{"compound": "C3Ta2Ti", "space_group": "P4/nmm", "method": "GGA-PBEsol", "phonon-limited resistivity at 300 K [μΩ cm]": 17.3}
{"compound": "Al2ScSi", "space_group": "I-4m2", "method": "r2SCAN meta-GGA", "phonon-limited resistivity at 300 K [μΩ cm]": 13.9}
{"compound": "ZrRhPdCu", "space_group": "Pmmm", "method": "r2SCAN meta-GGA", "phonon-limited resistivity at 300 K [μΩ cm]": 15.5}
{"compound": "Ag4Al2La", "space_group": "I4/mmm", "method": "r2SCAN meta-GGA", "phonon-limited resistivity at 300 K [μΩ cm]": 23.1}
{"compound": "Al2Co2Ge", "space_group": "P-3m1", "method": "r2SCAN meta-GGA", "phonon-limited resistivity at 300 K [μΩ cm]": 11.5}
{"compound": "CGeSi2", "space_group": "P3m1", "system": "biaxial ε∥ = +0.8%, (0001) plane", "method": "r2SCAN meta-GGA", "phonon-limited resistivity at 300 K [μΩ cm]": 84.8}
{"compound": "CdPdTi6", "space_group": "Pm-3", "method": "r2SCAN meta-GGA", "phonon-limited resistivity at 300 K [μΩ cm]": 67.5}
{"compound": "NbW3", "space_group": "P4/mmm", "method": "r2SCAN meta-GGA", "phonon-limited resistivity at 300 K [μΩ cm]": 4.1}
{"compound": "MoZn", "space_group": "P21/m", "method": "GGA-PBEsol", "phonon-limited resistivity at 300 K [μΩ cm]": 18.8}
{"compound": "SrIrCoSi2", "space_group": "I-4m2", "method": "r2SCAN meta-GGA", "phonon-limited resistivity at 300 K [μΩ cm]": 18.0}
{"compound": "B4TaV", "space_group": "P6/mmm", "system": "superlattice with a 2 + 2 repeat", "method": "r2SCAN meta-GGA", "phonon-limited resistivity at 300 K [μΩ cm]": 11.0}
{"compound": "Au3Pd", "space_group": "Pmm2", "method": "GGA-PBEsol", "phonon-limited resistivity at 300 K [μΩ cm]": 2.9}
{"compound": "CaMg3", "space_group": "Fm-3m", "method": "r2SCAN meta-GGA", "phonon-limited resistivity at 300 K [μΩ cm]": 12.3}
{"compound": "BLaRh2Zn2", "space_group": "P4/mmm", "method": "r2SCAN meta-GGA", "phonon-limited resistivity at 300 K [μΩ cm]": 20.5}
{"compound": "TaVW2", "space_group": "Imm2", "method": "GGA-PBEsol", "phonon-limited resistivity at 300 K [μΩ cm]": 8.0}
{"compound": "ScW4Zr", "space_group": "F-43m", "method": "r2SCAN meta-GGA", "phonon-limited resistivity at 300 K [μΩ cm]": 19.8}